Compound	Space group	Theory	Remark	Mixing enthalpy with respect to C2/m Au3Sn2Sb2 and C2/m Ag3Sn2Sb2 [meV/atom]
triclinic Ag3Au3Sn4Sb4	#2	PET-MAD-S 1.6 (machine-learned potential)	doubtful: a label or description may not fit the structure that was computed	5.106